Simulation summary

- tetragonal Sr2CaPd4Sb3 (P-4m2): r2SCAN interband ε_2 at 0.5 eV 42, interband ε_2 at 0.75 eV 23, interband ε_2 at 1 eV 17, interband ε_2 at 1.25 eV 17, interband ε_2 at 1.5 eV 16, interband ε_2 at 2 eV 10
- monoclinic Ba2Ni2Ga (C2/c): r2SCAN interband ε_2 at 3 eV 9.2, interband ε_2 at 5 eV 4.4
- orthorhombic LaRh3SnB (Cmcm): r2SCAN interband ε_2 at 0.5 eV 26, interband ε_2 at 0.75 eV 32, interband ε_2 at 1 eV 29, interband ε_2 at 1.25 eV 28, interband ε_2 at 1.5 eV 25, interband ε_2 at 2 eV 19
- SrPt3Rh4O12 (Im-3): r2SCAN interband ε_2 at 3 eV 7.8, interband ε_2 at 5 eV 5.6
- tetragonal Sc2IrPt3Ge4 (P-4m2): r2SCAN interband ε_2 at 3 eV 14, interband ε_2 at 5 eV 8.6
- hexagonal Sc4ZnC2Sb (P-6m2): r2SCAN interband ε_2 at 0.5 eV 28, interband ε_2 at 0.75 eV 48, interband ε_2 at 1 eV 31, interband ε_2 at 1.25 eV 19, interband ε_2 at 1.5 eV 13, interband ε_2 at 2 eV 12
- hexagonal Y3Sc (P-6m2): r2SCAN interband ε_2 at 3 eV 9.8, interband ε_2 at 5 eV 4.0
- cubic V6SnAs (Pm-3): r2SCAN interband ε_2 at 0.5 eV 65, interband ε_2 at 0.75 eV 51, interband ε_2 at 1 eV 46, interband ε_2 at 1.25 eV 45, interband ε_2 at 1.5 eV 34, interband ε_2 at 2 eV 31
- CaLa5Ga6 (Cmmm): r2SCAN interband ε_2 at 0.5 eV 24, interband ε_2 at 0.75 eV 24, interband ε_2 at 1 eV 35, interband ε_2 at 1.25 eV 40, interband ε_2 at 1.5 eV 36, interband ε_2 at 2 eV 29
- Mg3Zn4Ga2 (C2/m): r2SCAN interband ε_2 at 3 eV 12, interband ε_2 at 5 eV 2.5
- RhPdSb4 (P21/c): r2SCAN interband ε_2 at 0.5 eV 52, interband ε_2 at 0.75 eV 23, interband ε_2 at 1 eV 18, interband ε_2 at 1.25 eV 27, interband ε_2 at 1.5 eV 31, interband ε_2 at 2 eV 33
- tetragonal Ca2RhGe2 (P4/mbm): r2SCAN interband ε_2 at 3 eV 8.6, interband ε_2 at 5 eV 7.3
- orthorhombic La3Ag9Al2 (Immm): r2SCAN interband ε_2 at 0.5 eV 85, interband ε_2 at 0.75 eV 68, interband ε_2 at 1 eV 49, interband ε_2 at 1.25 eV 33, interband ε_2 at 1.5 eV 23, interband ε_2 at 2 eV 15
- hexagonal AlHf4N3 (P6_3/mmc): r2SCAN interband ε_2 at 0.5 eV 39, interband ε_2 at 0.75 eV 42, interband ε_2 at 1 eV 57, interband ε_2 at 1.25 eV 45, interband ε_2 at 1.5 eV 30, interband ε_2 at 2 eV 29
- tetragonal BaAg6Se4 (I4/mmm): r2SCAN interband ε_2 at 0.5 eV 3.8, interband ε_2 at 0.75 eV 3.8, interband ε_2 at 1 eV 4.0, interband ε_2 at 1.25 eV 4.7, interband ε_2 at 1.5 eV 3.2, interband ε_2 at 2 eV 7.0
- monoclinic PtAu2Sn2Ge2 (C2/m): r2SCAN interband ε_2 at 3 eV 14, interband ε_2 at 5 eV 5.8
- Hf2NiCu3 (P4mm): r2SCAN interband ε_2 at 3 eV 20, interband ε_2 at 5 eV 11
- La2SbS (P-3m1): r2SCAN+rVV10 interband ε_2 at 3 eV 7.8, interband ε_2 at 5 eV 6.1
- cubic TiCuAgZn (F-43m): r2SCAN interband ε_2 at 3 eV 9.4, interband ε_2 at 5 eV 7.4
- tetragonal Ti5Co4In (P4/mmm): r2SCAN interband ε_2 at 3 eV 24, interband ε_2 at 5 eV 11
- tetragonal NpAu2Si2 (I4/mmm): r2SCAN interband ε_2 at 0.5 eV 31, interband ε_2 at 0.75 eV 30, interband ε_2 at 1 eV 34, interband ε_2 at 1.25 eV 28, interband ε_2 at 1.5 eV 23, interband ε_2 at 2 eV 18
- orthorhombic La3Zn3Al2 (Cmcm): r2SCAN interband ε_2 at 3 eV 10, interband ε_2 at 5 eV 7.3
- orthorhombic Ag4Au8Si (Pmm2): r2SCAN interband ε_2 at 3 eV 5.9, interband ε_2 at 5 eV 4.7
- Pd7InS2 (I4/mmm): r2SCAN interband ε_2 at 3 eV 10, interband ε_2 at 5 eV 5.1
- tetragonal Y3Ru2Ge (P4/mmm): r2SCAN interband ε_2 at 0.5 eV 14, interband ε_2 at 0.75 eV 26, interband ε_2 at 1 eV 49, interband ε_2 at 1.25 eV 39, interband ε_2 at 1.5 eV 24, interband ε_2 at 2 eV 16
- CaMgBi (I4/mmm): r2SCAN+rVV10 interband ε_2 at 0.5 eV 0.24, interband ε_2 at 0.75 eV 0.73, interband ε_2 at 1 eV 7.1, interband ε_2 at 1.25 eV 12, interband ε_2 at 1.5 eV 11, interband ε_2 at 2 eV 15
- monoclinic Cs2Hg5 (C2/m): r2SCAN interband ε_2 at 3 eV 6.8, interband ε_2 at 5 eV 3.2
- orthorhombic Cu2TiS4 (Imma): r2SCAN interband ε_2 at 3 eV 5.8, interband ε_2 at 5 eV 4.8
- cubic Ta2MoCo (Fm-3m): r2SCAN interband ε_2 at 0.5 eV 13, interband ε_2 at 0.75 eV 18, interband ε_2 at 1 eV 20, interband ε_2 at 1.25 eV 29, interband ε_2 at 1.5 eV 35, interband ε_2 at 2 eV 32
- LaNi4Zn (P-6m2): r2SCAN interband ε_2 at 0.5 eV 61, interband ε_2 at 0.75 eV 59, interband ε_2 at 1 eV 48, interband ε_2 at 1.25 eV 35, interband ε_2 at 1.5 eV 34, interband ε_2 at 2 eV 21
- orthorhombic La2Ga3Si (Pmm2): r2SCAN interband ε_2 at 3 eV 17, interband ε_2 at 5 eV 8.8
- tetragonal Ti2Ni9Sn (P4/mmm): r2SCAN interband ε_2 at 3 eV 18, interband ε_2 at 5 eV 7.0